First-principles data

MgSc₄PdCu₂ [R3̄m], (112̄0)-oriented surface, 9.3 Å slab
functional: r²SCAN
mean nearest-neighbor separation: 2.699 Å
z_max − z_min of the slab's atomic positions: 7.773 Å
minimum atomic pair distance r_min: 2.554 Å